one Cu atom on free-standing monolayer 1H-MoS2 with two S vacancies, one in each face and as close as they can be, at 4% biaxial tension, where it lands, in a periodic sheet of 79 atoms by HSE06+rVV10 on r2SCAN+rVV10 geometries -> highest occupied level relative to vacuum on the atom side -6.00 eV, LUMO energy relative to the vacuum level on the atom's side -4.92 eV
H-terminated Ru(0001) with one H atom in every fcc hollow, reaction BuSH → SBu* + H* (by S-H scission; BuSH = butanethiol), 1.01 nm² supercell by rev-vdW-DF2//r2SCAN+rVV10 (remark: r2SCAN+rVV10 missed its lab check on barriers) -> transition-state energy relative to the adsorbed state 0.92 eV, apparent activation energy relative to the separated reactants 0.36 eV
a 3-atom Pt cluster on Ta(110), lowest form found, unreacted with the surface by r2SCAN+rVV10 (remark: this method missed its lab check) -> Eb = [n E_adatom/slab − E_cluster/slab − (n − 1) E_slab]/n -0.05 eV, binding energy of one atom to the rest of the adsorbed cluster, relative to an isolated adatom (positive if bound) -0.03 eV, formation energy per atom with respect to bulk metal -1.41 eV, cluster binding energy per atom with respect to atoms in vacuum (> 0 if bound) 7.52 eV
splitting of Mo(C6H6)2* into Mo(C6H6)* and C6H6* on the (110) face of molybdenum with preadsorbed hydrogen at 4.6 × 10¹⁴ cm⁻², surface cell area 1.75 nm² by harmonic transition-state theory on r2SCAN+rVV10//rev-vdW-DF2 (remark: the same calculation in rev-vdW-DF2 missed its lab check on clean surfaces' barriers; a lower path, on which other bonds change too, may exist; the path may rise further; only an estimate, as no saddle converged; may be too fast, as any rise to the separated fragments isn't counted) -> log10 of the rate constant of the forward reaction in s⁻¹ at 200 °C 0.4, log10 of the rate constant of the forward reaction in s⁻¹ at 300 °C 2.4, log10 of the rate constant of the forward reaction in s⁻¹ at 400 °C 3.9
lutetium nickel arsenide (Lu2Ni12As7) [P-6, No. 174], r2SCAN-optimized geometry by LAK + Boltzmann transport with a constant relaxation time (remark: the same calculation in r2SCAN missed its lab check on Hall coefficients for a constant mean free path; so anisotropic that a polycrystal's value can lie far from the mean) -> ordinary low-field Hall coefficient RH for B ∥ a at 295 K (negative for electrons) 3.52 ×10⁻¹⁰ m³/C, ordinary Hall coefficient R0 in the low-field limit (T = 295 K, H ∥ c, negative for electrons) 15.0 ×10⁻¹⁰ m³/C, ordinary Hall coefficient R0 in the weak-field limit at 295 K, averaged over directions (negative for electron-like carriers) 7.34 ×10⁻¹⁰ m³/C
hydroxylated monoclinic HfO2(-111), with 2.3 terminal OH and 2.3 bridging OH per nm², O atom (bonded to C and Si, and to Hf of the surface) of intact adsorbed SiMe3(OMe), coverage 0.76 per nm² by PBEsol ΔSCF on r2SCAN+rVV10 geometries (remark: not checked against measurements; at best metastable, as a reacted form is lower) -> core-level O 1s binding-energy shift (relative to O bonded to C and Si in gaseous SiMe3(OMe)) 0.47 eV
polar orthorhombic (Pca21) ZrO2 with Ca on 3.12% of the cation sites and compensating vacancies on 1.56% of the O sites, (111) film at +3% biaxial strain, one quasi-random Zr31CaO63 cell, lowest unconstrained path found for polarization reversal in 32 formula units by LDA (remark: not checked against measurements) -> transition-state energy for polarization switching, relative to the initial polar state 12.7 meV per formula unit
C9H7NO(aq) ⇌ H⁺(aq) + C9H6NO⁻(aq), ligand, in any protonation state: 8-hydroxyquinolinate by PBE0-D3(BJ)/SMD//B3LYP-D4 with no outer waters and a literature proton hydration energy (remark: the same calculation in ωB97M-V/SMD missed its lab check; the method's mean absolute error on like measurements is 3.8 log units) -> acid ionization constant (pK_a) at 25 °C 16.2
alpha-Si3N4 [P31c, No. 159], arsenic interstitial, μi = μi(pure element) for every species by r2SCAN with HSE06 band edges (remark: a lower state may be missing; not checked against measurements) -> defect formation energy at mid-gap 5.73 eV, equilibrium charge state for a mid-gap Fermi level 0.00 e
[Pb(C3H2O4)(H2O)3] dissolved in water, distorted seesaw, singlet, ligand bound by 1 carboxyl O; ligand, in any protonation state: malonate by B3LYP-D4/C-PCM with no outer waters -> highest normal-mode frequency (harmonic) 3800 cm^-1
thermal ALD of IrAl on Al/Ir-terminated IrAl(110) from Ir(Me-amd)(CO)2, then AlH(CH3)2, doses: 10 Pa for 2 s then 100 Pa for 10 s, with 5 s purges, Me-amd: N,N'-dimethylacetamidinate by a mean-field microkinetic model on RPBE//rev-vdW-DF2 (worse than guessing on published processes) (remark: this model missed its lab check; growth from the precursor alone may be false; the precursor already loosens a ligand as it lands; the model has no sink for the precursor's carbon, so any that stays limits growth; no growth of IrAl, with solid C favoured; that may be false, as this functional puts deposition too far uphill; not yet steady) -> net growth per cycle (GPC) of Al at 100 °C 0.00 atoms/nm², net growth per cycle (GPC) of Ir at 100 °C 0.013 atoms/nm²
organosilicate glass (SiCOH) with CH2 as a quarter of its bridges (modelled as Si32C16O48H32), reaction Si-O + NH3 → Si-NH2 + H-O of one molecule with one Si-O bond, mean over 3 typical bonds by rev-vdW-DF2 on r2SCAN+rVV10 geometries (remark: barely checked against measurements; the glass is a bond-switching model; probably about 0.2 eV too low, to judge by coupled cluster on molecules) -> TS energy (relative to the isolated molecule and bare glass) 1.94 eV, ΔE‡ relative to the molecule's lowest minimum beside the bond 2.04 eV
a-InGaZnO (In:Ga:Zn = 1:3:2), Ga atom (with a share of the trapped electrons; neighbours O at 1.83, 1.90 and 1.99 Å; nearest metal In at 2.57 Å; 2.92 Å from the defect) at interstitial H (charge -1; as a hydroxyl; nearest metals Zn at 2.4 Å, Zn at 2.5 Å, Zn at 2.8 Å, In at 2.9 Å and Ga at 2.9 Å) by HSE06 ΔSCF on r2SCAN geometries (remark: not checked against measurements; a learned potential made the glass; metals trap two of the electrons, and in HSE06 such forms are almost never as stable as charge +1; without the cell's charged background, about 0.2 eV higher per unit of positive charge) -> ΔBE(Ga 2p) relative to the Ga mean in the defect-free film -0.58 eV
a-InGaZnO (In:Ga:Zn = 5:1:3), O atom (of a hydroxyl; neighbours Zn at 1.96 Å (which has 4 O), In at 2.20 Å (6 O), In at 2.63 Å (6 O); H at 0.997 Å; 1.0 Å from the defect) at interstitial H (charge +1; as a hydroxyl; nearest metals Zn at 2.4 Å, In at 2.5 Å, In at 2.8 Å, In at 3.0 Å and In at 3.1 Å) by HSE06 ΔSCF on r2SCAN geometries (remark: a learned potential made the glass; without the cell's charged background, about 0.2 eV higher per unit of positive charge) -> ΔBE(O 1s) relative to the O mean in the defect-free film 0.94 eV
amorphous InGaZnO4 of low density (4.75 g/cm³), O atom (bonded to 2 Ga and 1 Zn; 3.23 Å from the defect) at interstitial H (charge +1; as a hydroxyl; nearest metals Zn at 2.6 Å, In at 2.6 Å, In at 2.7 Å, Ga at 3.3 Å and Ga at 3.6 Å) by r²SCAN (remark: such values missed their lab check; a learned potential made the glass; includes a lasting rearrangement of the glass) -> ¹⁷O quadrupolar coupling constant C_Q 4.02 MHz, quadrupole asymmetry parameter η 0.33
δ-TiN, helium interstitial, lowest-energy structure on the migration pathway by RPBE (remark: not checked against measurements) -> one third of the trace of the isotropic elastic dipole tensor, Tr(P)/3 (positive if the defect expands the lattice) 10.9 eV